Simulation summary

compound & symmetry & case & method & remark & result \\
\hline
Sc$_2$VPO$_8$ & I$\bar{4}$m2, tetragonal & - & r2SCAN & - & mean κ$_{lat}$ (T = 300 K) 7.048 W/m·K; basal-plane (⊥ c) lattice thermal conductivity at room temperature 6.625 W/m·K; lattice thermal conductivity parallel to c (300 K) 7.893 W/m·K; direction-averaged lattice contribution to the thermal conductivity at room temperature with every element isotopically pure 7.055 W/m·K \\
CaZnSi & P4/nmm, tetragonal & - & vdW-DF3-opt1 & - & DOS near E$_F$ (about ±0.2 eV) 0.181 states/eV per atom \\
Pd$_5$AgS & P4/mmm, tetragonal & with the lattice vectors of Pd$_5$AgSe & HSE06 & doubtful & DOS near E$_F$ (about ±0.2 eV) 0.338 states/eV per atom \\
AlAsSiSe & P3m1, trigonal & - & AFQMC & - & cohesive energy per atom 3.975 eV per atom \\
WMoSi & Pmmn & - & PET-MAD-S 1.6 (machine-learned potential) & - & formation energy from the elements -0.16 eV per atom \\
Cd4MgHgSe5Te & Cm & - & WC & - & direction-averaged hole mass m$_h$ (harmonic mean) 0.121 m_e \\
ordered Ga$_{0.5}$Al$_{0.5}$As$_{0.5}$Sb$_{0.5}$ & Pmm2, orthorhombic & -1.6% biaxial strain parallel to (001) & MACE-MPA-0 (machine-learned potential) & - & atomic volume 26.1 Å³/atom \\
YPd3Al2 & P6/mmm & - & PET-OMat-S (machine-learned potential) & - & elastic stiffness constant C$_{44}$ 49.07 GPa; Poisson's ratio from the Hill-averaged bulk and shear moduli 0.302; polycrystalline P-wave velocity 5.099 km s⁻¹; speed of sound (shear waves, polycrystal) 2.714 km s⁻¹; Debye temperature from elastic constants 346.1 K \\